DFT results

| Formula | Case | Method | Result |
|---|---|---|---|
| corundum (Al<sub>2</sub>O<sub>3</sub>) | C<sub>O</sub>-Mg<sub>Al</sub>, charge -1, spin 1, about C1 symmetry, nucleus: Al with 5 O at 1.85 to 2.00 Å and 1 C at 1.93 Å, 1.93 Å from the atom with the most spin | PBEsol on HSE06 geometries | quadrupole coupling eQVzz/h of ²⁷Al -10.1 MHz; net spin on the atom (in its Voronoi cell) 0.051 electrons |
| AlN | B<sub>Al</sub>-N<sub>i</sub>, charge 0, spin 1/2, about Cs symmetry, nucleus: Al with 5 N at 1.86 to 2.28 Å, 2.28 Å from the atom with the most spin, mean of 2 alike | HSE06 hybrid DFT | quadrupole coupling eQVzz/h of ²⁷Al 9.43 MHz; field-gradient asymmetry η 0.41; net spin on the atom (in its Voronoi cell) 0.018 electrons; net s spin on the atom (in its PAW sphere) 0.002 electrons; net p spin on the atom (in its PAW sphere) 0.002 electrons; net d spin on the atom (in its PAW sphere) 0.007 electrons |